substitutional W on an Zn site with added H near the amorphous Al2O3/amorphous InGaZn4O7 interface, 0.0 Å into the amorphous Al2O3 from interface 1 by DFT-r2SCAN (remark: one site in one model; the glass itself may hold the carrier; the passivant doesn't stay bonded at the defect; its depth differs with its charge; the same calculation in HSE06 missed its lab check) => +5/+4 CTL referenced to the VBM of amorphous InGaZn4O7 1.14 eV
N_O near the a-HfO2/a-InGaZn4O7 interface, 2.8 Å into the amorphous HfO2 from interface 2, at a site bonded to 3 Hf + 1 Zn by DFT-HSE06 (remark: one site in one model; one charge is only metastable; includes a wider rearrangement of the stack; not converged with the cell's size; this method missed its lab check) => +1/0 CTL referenced to the VBM of amorphous InGaZn4O7 2.48 eV, trap level (+1/0) below EC of a-InGaZn4O7 -0.01 eV, +1/0 CTL referenced to the VBM of amorphous HfO2 2.42 eV, trap level (+1/0) below EC of a-HfO2 3.14 eV